Mo(C6H6)2 adsorbed on amorphous SiO2 with a methylated surface, used as a model of SiOCH, having 2.8 Si-CH3 and 1.4 OH per square nanometer (1.45 nm² of surface per supercell) was studied in r²SCAN+rVV10 (remark: one patch of a glass that a learned potential made; the slab may have a lower form), where its minimum interatomic distance between Mo of the adsorbed molecule and H of the substrate surface equals 2.73 angstrom and its net Bader charge on the adsorbed molecule equals 0.06 e.